Calculations on LiZnGa (Cmcm) with DFT (r2SCAN) yield a density of 5.28 g/cm³, a cohesive energy of 2.13 eV/atom and a states at Fermi level of 0.25 per eV per atom.
With DFT (r2SCAN), we obtain for CsScI3 (P63/mmc) a density of 4.44 g/cm³ and a cohesive energy of 3.23 eV/atom.
With r2SCAN+rVV10, we obtain for BiF4 (Cmce) a density of 7.61 g/cm³, an energy above competing phases of 102 meV/atom, a cohesive energy of 3.37 eV/atom and a states at Fermi level of 0.34 per eV per atom.
With DFT (r2SCAN), we obtain for SrSiN2 (Cmce) a density of 4.35 g/cm³ and a cohesive energy of 5.40 eV/atom.
With DFT (r2SCAN), we obtain for TiTaS4 (P-3m1) a density of 4.89 g/cm³, an energy above competing phases of 16 meV/atom, a cohesive energy of 5.42 eV/atom and a states at Fermi level of 0.38 per eV per atom.
With DFT (r2SCAN), we obtain for ordered K1.5Na0.5WO4 (P-3m1) a density of 4.42 g/cm³, an energy above competing phases of 9 meV/atom and a cohesive energy of 5.36 eV/atom.
With DFT (r2SCAN), we obtain for SrAlSiH (P3m1) a density of 3.12 g/cm³ and a cohesive energy of 3.62 eV/atom.
Calculations on Sc3Ir3SnP2 (P-6m2) with DFT (r2SCAN) yield a density of 9.92 g/cm³, an energy above competing phases of 265 meV/atom, a cohesive energy of 5.73 eV/atom and a states at Fermi level of 0.45 per eV per atom.
Calculations on BiAlO3 (P4mm) with DFT-PBEsol yield a density of 8.06 g/cm³. Experiment gives BiAlO3 (perovskite, R3c) a density of 8.201 g/cm³ (from unit-cell volume).
Calculations on MgMoAl2 (I4/mmm) with DFT (r2SCAN) yield a density of 4.63 g/cm³, a cohesive energy of 3.83 eV/atom and a states at Fermi level of 0.047 per eV per atom.
Calculations on antimony trisulfide (P21/m) with DFT (r2SCAN) yield a density of 4.29 g/cm³, an energy above competing phases of 19 meV/atom and a cohesive energy of 3.08 eV/atom. In the lab, Sb2S3 (Pnma) shows a cohesive energy of 3.12 eV per atom (heats of formation). In the lab, Sb2S3 (orthorhombic, Pnma) shows a density of 4.61 g/cm³ (single crystal, 293 K).
With r2SCAN+rVV10, we obtain for NaYb3N (P63/mmc) a density of 6.83 g/cm³, an energy above competing phases of 177 meV/atom, a cohesive energy of 3.07 eV/atom and a states at Fermi level of 1.19 per eV per atom.
Calculations on sodium zirconate (C2/c) with r2SCAN+rVV10 yield a density of 4.18 g/cm³, an energy above competing phases of -173 meV/atom and a cohesive energy of 5.65 eV/atom. When Na2ZrO3 (hexagonal) is measured, the density is 4 g/cm³.
Calculations on BaAuAs (P63/mmc) with r2SCAN+rVV10 yield a density of 8.39 g/cm³, an energy above competing phases of -148 meV/atom, a cohesive energy of 4.11 eV/atom and a states at Fermi level of 0.03 per eV per atom.
With DFT (r2SCAN), we obtain for Cu3MgS8 (C2/m) a density of 3.81 g/cm³, an energy above competing phases of 46 meV/atom, a cohesive energy of 3.47 eV/atom and a states at Fermi level of 0.42 per eV per atom.
Calculations on SrGeS2 (P21/c) with r2SCAN+rVV10 yield a density of 3.83 g/cm³, an energy above competing phases of 47 meV/atom and a cohesive energy of 4.44 eV/atom.